Computed values

compound & symmetry & system & functional & result \\
\hline
ZrNi$_2$Sn (10-10) & P6$_3$/mmc & 11.0 Å thick layer & WC & density of states within about 0.2 eV of the Fermi level 0.782 states/eV per atom \\
Y2Pt6Si & R-3m & (0001) surface, 17.3 Å film & GGA-PBEsol & work function 4.90 eV \\
Pt$_3$Te$_8$ (0001) & R-3 & 7.2 Å thick layer & r²SCAN & surface energy 0.35 J/m2 \\
Sb2Te3 & P-3m1 & sheet, 1 layer & HSE06+D3 & ionization energy 5.21 eV \\